Computed values

Within HSE06 hybrid DFT, Mg6S3OSe2 (P1) is found to have a mean distance from O to its 4 nearest neighbours of 2.052 Å.
Zn₃Cd₃O₂Te₄ (Cm) was studied in r2SCAN meta-GGA, where its mean distance from O to its 4 nearest neighbours equals 2.181 Å.